SiSn (Pmma), under biaxial strain of +3.6% in the (001) plane / PBEsol / strain-induced change in total energy 17.51 meV/atom / average of the two in-plane principal stresses (tension taken as positive) 2.971 GPa
InAl4Sb4P (Cm) / HSE06 (remark: without LO-TO splitting) / highest Γ-point phonon frequency 397 cm^-1
LaIr2 (Fd-3m) / HSE06 / lowest optical-branch frequency at the BZ center (negative for an imaginary mode) 61.09 cm^-1
ZnPt2In (Pmm2) / PBEsol / a 2.882 Å / b 4.603 Å / lattice parameter c 4.761 Å / crystal density 14.99 g/cc / mean distance to the closest neighbouring atom 2.726 Å